Calculated properties

With r²SCAN, we obtain for AgCu2RuF8 (space group P-1) a shear modulus G of 16.5 GPa, a Young's modulus (Y) of 44.7 GPa, a Poisson's ratio (μ) of 0.35, a mass density of 5.17 g/cm^3, an inverse volume compressibility of 46.6 GPa and a universal anisotropy index A^U of 3.3. With r2SCAN+rVV10 shifted to the HSE06 gap, we obtain for C11H8N3NiS4 (space group P-1) a threshold energy for direct absorption of 10 per micrometer of 1.87 eV and a theoretical maximum power conversion efficiency of a 0.5 μm thick solar cell from direct absorption of 12.8 %. With r²SCAN, we obtain for YNi3Si3 (space group I4/mmm) an imaginary part of the interband dielectric function at 0.5 eV of 38, an imaginary part of the interband dielectric function at 0.75 eV of 24, an imaginary part of the interband dielectric function at 1 eV of 26, an imaginary part of the interband dielectric function at 1.25 eV of 16, an imaginary part of the interband dielectric function at 1.5 eV of 11 and an imaginary part of the interband dielectric function at 2 eV of 12. With r²SCAN, we obtain for CuAl7 (space group Fm-3m) a shortest Al–Al bond length of 2.78 Å and a dNN(Cu–Al) of 2.78 Å. With r2SCAN+rVV10, we obtain for C10H18Cu2N4O10 (space group P-1) a formation energy relative to the convex hull of 117 meV/atom, an atomisation energy per atom of 4.61 eV per atom and a mass density of 2.05 g/cm^3. With r²SCAN, we obtain for MgIrGa (space group I212121) an EFG Vzz (Mg) of 1.39 ×10²¹ V/m², a magnesium electric field gradient (EFG) asymmetry parameter of 0.10, a size of the Mg NMR quadrupolar coupling CQ of 6.67 MHz, a highest zero-field quadrupole resonance frequency of the Mg nuclei of 2.00 MHz, an EFG Vzz (Ga) of 11.3 ×10²¹ V/m² and a gallium electric field gradient (EFG) asymmetry parameter of 0.80. Calculations on Na3Sc2AlO6 (space group C2/m) with r2SCAN shifted to the HSE06 gap yield a threshold energy for direct absorption of 1 per micrometer of 6.51 eV, a calculated absorption onset relative to the band gap of 0.38 eV, a threshold energy for direct absorption of 10 per micrometer of 6.75 eV, an α at 589 nm (direct transitions only) of 0.00 per μm and a theoretical maximum power conversion efficiency of a 0.5 μm thick solar cell from direct absorption of 0.0 %. With r²SCAN, we obtain for AgPdO2 (space group Pmna) an EFG Vzz (Ag) of -5.68 ×10²¹ V/m², a silver electric field gradient (EFG) asymmetry parameter of 0.90, an EFG Vzz (O) of 3.11 ×10²¹ V/m², an oxygen electric field gradient (EFG) asymmetry parameter of 0.37, a size of the O NMR quadrupolar coupling CQ of 1.92 MHz and a highest zero-field quadrupole resonance frequency of the O nuclei of 0.562 MHz. Calculations on Sr2CoPdIn4 (space group Amm2) with r²SCAN yield a net magnetic moment μ of 0.00 μ_B/atom. Calculations on CaSn2Sb2 (space group Cmcm) with r2SCAN+rVV10 yield an electron occupation of the 5s subshell per tin atom of 1.7, a centroid of the occupied Sn 5s PDOS (EF = 0) of -6.61 eV, an electron occupation of the 5p subshell per tin atom of 2.3, a centroid of the occupied Sn 5p PDOS (EF = 0) of -3.57 eV, an electron occupation of the 5s subshell per antimony atom of 1.8 and a centroid of the occupied Sb 5s PDOS (EF = 0) of -9.15 eV. With r²SCAN, we obtain for La6NiIr3 (space group P21/m) an average atomic basin volume of lanthanum from Bader analysis of 26.1 Å³, an average atomic basin volume of iridium from Bader analysis of 34.6 Å³ and an average atomic basin volume of nickel from Bader analysis of 29.4 Å³. Calculations on YHfTiIr2 (space group I-4m2) with r²SCAN yield a volume of 20.4 Å3/atom. Calculations on YRh2Zn (space group Fm-3m) with r²SCAN yield a λ at the reflectance dip of 620 nm and a R at the reflectance dip of 46 %. With r2SCAN+rVV10, we obtain for Fr2Tl3Br5 (space group C2/m) a formation energy of -1.31 eV per atom. With r2SCAN+rVV10, we obtain for CrMo2Se2S4 (space group R3m) an electron occupation of the 3p subshell per sulfur atom of 4.3 and an occupied S 3p band center relative to the valence band maximum of -3.89 eV. Calculations on CsRb2AsF6 (space group P21/c) with r²SCAN yield an effective mass of electrons along the crystallographic b axis of 1.7 m0, an electron effective mass me* at 8° from a of 2.0 m0 and a me* at 8° from the ab-plane normal of 7.2 m0.